formula & system & functional & remark & initial-state O 1s binding-energy shift (relative to its element's mean in the defect-free film) [eV] & initial-state O 1s binding-energy shift (relative to the same atom without the defect) [eV] \\
\hline
am-InGaZnO$_4$ & O atom (bonded to 3 In and 1 Zn; 2.93 Å from the defect) at interstitial H (charge -1; as a hydroxyl; nearest metals Zn at 2.6 Å, Ga at 2.7 Å, In at 2.7 Å, Zn at 2.8 Å and Ga at 2.8 Å) & r²SCAN & not checked against measurements; a learned potential made the glass; metals trap two of the electrons, and in HSE06 such forms are almost never as stable as charge +1; without the cell's charged background, about 0.2 eV higher per unit of positive charge; with the core hole its sign may differ & 0.14 & 0.06 \\